Computed values

With r2SCAN meta-GGA, we obtain for As3Se3O (P63/m) (remark: doubtful) a density of states within about 0.4 eV of the Fermi energy of 0.226 states/eV per atom.
With EAM (force field), we obtain for AgCo9Cu2 (No. 2) (P-1 ordering, 67% unlike pairs) a B0 of 153 GPa.
With rMS-RPBEl, we obtain for CrH3 (No. 221) a magnetic moment of 0.6 μB per atom.
Calculations on Mg2SrZn6 (No. 71) with HSE06 hybrid DFT yield a density of states within about 0.2 eV of the Fermi energy of 0.339 states/eV per atom.
With rigid-ion Morse (force field), we obtain for BaMg3O6Sr2 (No. 5) (+3% shear, axes [100] and [010]) a strain energy of 0.995 meV atom⁻¹ and a shear stress of 0.658 GPa.
Calculations on ReFe2Si3 (Cmmm) with PBEsol+SOC yield a magnetic moment of 0.5 μB per atom.
With WC, we obtain for Ca2Mg5Si3 (No. 99) a mean atomic volume of 22 Å³ per atom.
Calculations on Ge2Ni4Si2Zr3 (No. 71) (under biaxial strain of +3% in the (010) plane) with r2SCAN-L yield a density of states within about 0.4 eV of the Fermi energy of 0.436 states/eV per atom.
Calculations on Al2CoCu3Hf2 (No. 156) (ε_[11-20] = +1.6%, uniaxial) with MACE-MPA-0 (machine-learned potential) yield a strain energy of 2.167 meV atom⁻¹ and an applied uniaxial stress (σ > 0 for tension) of 2.897 GPa.
Calculations on Ga4HgInSe8 (No. 111) (under biaxial strain of +0.5% in the (001) plane) with r2SCAN meta-GGA yield a lattice strain Δd/d0 of the (001) planes of -0.643 %.
Calculations on AlCu2GaSe4 (No. 39) (under biaxial strain of +3.6% in the (001) plane) with PBEsol+D3(BJ) yield a theoretical electronic band gap of 0.0 eV. As measured, unstrained CuAl0.5Ga0.5Se2 (alloy) has a band gap of 2.21 eV (single crystal, 10 K, from A exciton series, wavelength-modulated reflectivity).
With HSE03+SOC, we obtain for BaIn6Pb2 (No. 123) a theoretical electronic band gap of 0.0 eV.